Computed values

## wurtzite SiGe (P63mc)
MS2 results
formation energy: 0.06 eV per atom

## Cu<sub>2</sub>GaSe<sub>4</sub>V (#82)
DFT-PBEsol results
formation energy: -0.37 eV per atom

## ZrFePd (Imma)
PET-OMat-S (machine-learned potential) results
formation energy: -0.36 eV per atom

## rutile SnO2 (P42/mnm)
PBEsol+D3 results
formation energy: -1.67 eV per atom
expt.: formation enthalpy -138.8 kcal/mol (rutile)

## C<sub>2</sub>Ga<sub>2</sub>Mg (#187)
rev-vdW-DF2 results
remark: doubtful: it includes the strain energy of another functional's geometry
formation energy: 0.78 eV per atom

## half-Heusler NiSbTm
DFT-PBEsol results
formation energy: -0.76 eV per atom

## ordered CdS<sub>0.5</sub>Se<sub>0.5</sub> (#156)
SevenNet-0 (machine-learned potential) results
formation energy: -0.63 eV per atom

## ordered Mg<sub>0.5</sub>Zn<sub>0.5</sub>O (#8)
DFT-r2SCAN results
formation energy: -2.30 eV per atom

## Au<sub>2</sub>LiPt (#10)
DFT-PBEsol results
formation energy: -0.26 eV per atom

## Na₂CoSi₂O₆ (Fdd2, #43)
PBE+U results
formation energy: -2.63 eV per atom

## YSc2N3 (I4/mmm)
BLYP results
formation energy: -1.83 eV per atom

## ordered Sn<sub>0.25</sub>Si<sub>0.25</sub>Ge<sub>0.5</sub> (#115)
PET-OMat-S (machine-learned potential) results
formation energy: 0.08 eV per atom